Computed values

layered lithium cobalt dioxide(11-20) slab in R-3m, No. 166, 4.2 Å thick film; GGA-PBEsol; mean nearest-neighbour (NN) spacing 1.868 angstrom; vertical distance between the film's topmost and bottommost nuclei 2.803 angstrom; shortest interatomic distance 1.793 angstrom
InGaAl2O6 in R3; MACE-MPA-0 (machine-learned potential); polycrystalline shear modulus in the Voigt-Reuss-Hill approximation 98.39 GPa; Young's modulus (Voigt–Reuss–Hill average) 252.1 GPa; Γ-point frequency of the computational cell's topmost phonon branch 671.5 cm-1; excess enthalpy over a mechanical mixture of R3c InAlO3 and R3c GaAlO3 15.21 meV atom⁻¹; isotropic Poisson ratio (VRH) 0.281; polycrystalline longitudinal sound velocity 7.618 km s⁻¹
spinel ZnGa2O4 in Fd-3m, In substituting for Ga, 1 in 8; HSE06@PBE; calculated width of the largest electronic gap close to EF 3.598 eV; calculated energy gap between occupied and unoccupied states 3.598 eV
RuAl in P213, (001) surface, 9.5 Å film; GGA-PBEsol; electronic density of states near the Fermi level (within about 0.2 eV) 0.856 states/eV per atom
Td-tantalum iridium tetratelluride, 2D form, 1-layer; GGA-PBE (remark: doubtful); WF 4.2 eV
ordered SnS0.5Se1.5 in P2/m, No. 10; SevenNet-0+D3(BJ) (machine-learned potential); formation energy per atom -0.4 eV per atom
ilmenite-type ZnGeO3 in R-3, neutral Zn-on-Ge antisite, 40-atom cell, from the pure elements; AM05 (remark: doubtful: it includes the strain energy of another functional's geometry); formation enthalpy 4.2 eV
PbSnO2 in P4mm, No. 99, 2D form, 1-layer; rev-vdW-DF2; calculated band gap 2.4 eV
Ti3Co3Si2Ge in P-6, No. 174; r²SCAN; net magnetic moment μ 0.1 μB/atom
BiSbSTe2 in C2/m, No. 12; PBE+D3; average volume per atom 32 Å³/atom
TiNiSi4 in P4/mmm; GGA-PBEsol; electronic density of states near the Fermi level (within about 0.4 eV) 0.326 states/eV per atom
hafnium germanate(100) slab in Cmmm, No. 65, 12.9 Å thick film; GGA-PBEsol; E_vac − E_VBM 7.8 eV
Co3Al8 in C2/m, No. 12, neutral vacancy on the Al sublattice (site 4 of 4), 33-atom host supercell, Co-rich regime; r²SCAN (remark: doubtful: it includes the strain energy of another functional's geometry); formation enthalpy -0.1 eV
MnFe2(001) slab in Fmmm, No. 69, 11.9 Å thick film; PET-OMat-S (machine-learned potential); E_surf 2.5 J m-2
Pd2TeS3 in P21, (001) surface, 6.2 Å film; PET-OMat-S (machine-learned potential) (remark: doubtful: the cells may differ in a second way, such as a distortion that only some of them made, so their differences needn't come from the stated change); E_surf -0.1 J m-2
NbWS4 in Cm, sheet, 1 layer; optB88-vdW; formation energy per atom -1.1 eV per atom
Bi2O2Se in I4/mmm, (101) surface, 11.1 Å film; GGA-PBEsol; mean nearest-neighbour (NN) spacing 2.349 angstrom; vertical distance between the film's topmost and bottommost nuclei 9.604 angstrom; shortest interatomic distance 2.155 angstrom
titanium orthosilicate in Cmmm, No. 65, neutral vacancy on the O sublattice (next to 2 Si and 1 Ti), periodic cell with 24 atoms; HSE; calculated width of the largest electronic gap close to EF 2.375 eV; calculated energy gap between occupied and unoccupied states 0.931 eV
Ga2NAs in P3m1, neutral N vacancy, 36-atom cell, from the pure elements; r²SCAN (remark: doubtful: it includes the strain energy of another functional's geometry); formation enthalpy 0.8 eV
ZrTa4C5 in Immm, (010) surface, 6.8 Å film; GGA-PBE; mean nearest-neighbour (NN) spacing 2.187 angstrom; vertical distance between the film's topmost and bottommost nuclei 4.704 angstrom; shortest interatomic distance 2.082 angstrom
InGaAl4N6 in P3m1, No. 156, neutral vacancy on the N sublattice (site 2 of 6), periodic cell with 36 atoms; GGA-PBEsol (remark: doubtful); calculated width of the largest electronic gap close to EF 1.268 eV
orthorhombic ZnSiN2 in Pna21, (100) surface, 13.1 Å film; GGA-PBE; E_vac − E_VBM 5.5 eV
GaAl4P5 in Imm2, neutral P vacancy (next to 3 Al and 1 Ga), 30-atom cell; r²SCAN; calculated width of the largest electronic gap close to EF 0.772 eV; calculated energy gap between occupied and unoccupied states 0.170 eV
indium(II) telluride, neutral vacancy on the Te sublattice in a sheet, periodic cell with 36 atoms; PBE0@PBE (remark: doubtful); electron affinity χ 4.1 eV
rhombohedral barium metatitanate, Ta atom occupying a Ti lattice site, substitution level 1/7; RPBE (remark: doubtful: it includes the strain energy of another functional's geometry); energy of substitution 0.9 eV
ordered PbSe0.75Te0.25(100) slab in C2/m, No. 12, 21.4 Å thick film; GGA-PBEsol; E_vac − E_VBM 5.1 eV
Na2PS3(110) slab in C2/m, No. 12, 11.1 Å thick film; LAK (remark: doubtful: it includes the strain energy of another functional's geometry); E_surf 0.2 J m-2
SiO2 in Pna21, (100) surface, 10.2 Å film; HSE06@PBE; electron affinity χ 4.0 eV; vs experiment: SiO2 (amorphous): electron affinity 0.9 eV (300 K, approximate)
Pd2LiBi(110) slab in Fm-3m, No. 225, 6.8 Å thick film; SevenNet-l3i5 (machine-learned potential); E_surf 0.5 J m-2
GaAlBAs3 in C2221, Si substituting for B, 1 in 4; GGA-PBEsol (remark: doubtful: it includes the strain energy of another functional's geometry); energy of substitution 0.3 eV
ordered PtS0.4Se1.6 in P-3m1, No. 164, neutral Se antisite on the S site, periodic cell with 45 atoms; optB88-vdW; electronic density of states near the Fermi level (within about 0.4 eV) 0.241 states/eV per atom
IrNiGeSi in Pmm2, No. 25; GGA-PBEsol; formation energy per atom -0.4 eV per atom